| Compound | Symmetry | Functional | Result |
|---|---|---|---|
| monoclinic RbPbNbS4 | P2_1/m, #11 | r2SCAN+SOC | valence-band spin splitting 0.00 meV; VB spin-splitting coefficient α 0.00 eV Å; conduction-band spin splitting 0.00 meV; CB spin-splitting coefficient α 0.00 eV Å |
| monoclinic FrAg2CuSe2 | C2/m, #12 | r2SCAN+SOC | valence-band spin splitting 0.00 meV; VB spin-splitting coefficient α 0.00 eV Å; conduction-band spin splitting 0.00 meV; CB spin-splitting coefficient α 0.00 eV Å |
| monoclinic Bi(AsF6)F2 | P2_1/m, #11 | r2SCAN+SOC | valence-band spin splitting 0.00 meV; VB spin-splitting coefficient α 0.00 eV Å; conduction-band spin splitting 0.00 meV; CB spin-splitting coefficient α 0.00 eV Å |
| rhombohedral NaAg2RhF6 | R-3, #148 | r2SCAN+SOC | valence-band spin splitting 0.00 meV; VB spin-splitting coefficient α 0.00 eV Å; conduction-band spin splitting 0.00 meV; CB spin-splitting coefficient α 0.00 eV Å |
| BiHfZrO6 | Cmm2 | r2SCAN+SOC | valence-band spin splitting 6 meV; conduction-band spin splitting 0.00 meV |
| orthorhombic C8H9BrO2 | Pnma, #62 | r2SCAN+SOC | valence-band spin splitting 0.00 meV; VB spin-splitting coefficient α 0.00 eV Å; conduction-band spin splitting 0.00 meV; CB spin-splitting coefficient α 0.00 eV Å |
| Na5CuO2Se | P4/mmm | r2SCAN+SOC | valence-band spin splitting 0.00 meV; VB spin-splitting coefficient α 0.00 eV Å; conduction-band spin splitting 0.00 meV; CB spin-splitting coefficient α 0.00 eV Å |
| trigonal Rb3KAu6S5 | P31m, #157 | r2SCAN+SOC | valence-band spin splitting 0.00 meV; VB spin-splitting coefficient α 0.08 eV Å; conduction-band spin splitting 1 meV |
| rhombohedral Rb2Cd(SeO3)2 | R-3m, #166 | r2SCAN+SOC | valence-band spin splitting 0.00 meV; VB spin-splitting coefficient α 0.00 eV Å; conduction-band spin splitting 0.00 meV; CB spin-splitting coefficient α 0.00 eV Å |
| trigonal Mg2Ga2Se2S3 | P-3m1, #164 | r2SCAN+SOC | valence-band spin splitting 0.00 meV; VB spin-splitting coefficient α 0.00 eV Å; conduction-band spin splitting 0.00 meV; CB spin-splitting coefficient α 0.00 eV Å |
| monoclinic C12H12BrNO5 | P2_1, #4 | r2SCAN+SOC | valence-band spin splitting 8 meV; VB spin-splitting coefficient α 0.10 eV Å; conduction-band spin splitting 0.00 meV |
| orthorhombic BaCdS2 | Pnma, #62 | r2SCAN+SOC | valence-band spin splitting 0.00 meV; VB spin-splitting coefficient α 0.00 eV Å; conduction-band spin splitting 0.00 meV; CB spin-splitting coefficient α 0.00 eV Å |
| rhombohedral LiSnF3 | R3m, #160 | r2SCAN+SOC | valence-band spin splitting 0.00 meV; conduction-band spin splitting 0.00 meV; CB spin-splitting coefficient α 0.13 eV Å |
| TlAsTeO6 | P312 | r2SCAN+SOC | valence-band spin splitting 0.00 meV; conduction-band spin splitting 0.00 meV |
| tetragonal CsLiMgS2 | I-4m2, #119 | r2SCAN+SOC | valence-band spin splitting 25 meV; conduction-band spin splitting 0.00 meV |
| monoclinic C8H7NO2S | P2_1/c, #14 | r2SCAN+SOC | valence-band spin splitting 0.00 meV; VB spin-splitting coefficient α 0.00 eV Å; conduction-band spin splitting 0.00 meV; CB spin-splitting coefficient α 0.00 eV Å |